Simulation summary

HNO → NO + H (gas phase)
functional: ωB97M-V//ωB97X-D3(BJ)
remark: not checked against measurements
ΔE_diss(0 K): 1.98 eV

dissociation of gaseous Mo(OH)2 into Mo(OH) and OH
functional: PBE0-D3(BJ)//ωB97X-D3(BJ)
remark: not checked against measurements
ΔE_diss(0 K): 4.16 eV

gas-phase dissociation MoO(OMe) → Mo(OMe) + O
functional: CCSD(T)//ωB97X-D3(BJ)
remark: not checked against measurements; some of this molecule's thresholds have a large triples correction
ΔE_diss(0 K): 6.89 eV

gas-phase dissociation PhCF3 → Ph + CF3, parent molecule: trifluoromethylbenzene
functional: ωB97M-V//ωB97X-D3(BJ)
remark: not checked against measurements
ΔE_diss(0 K): 4.80 eV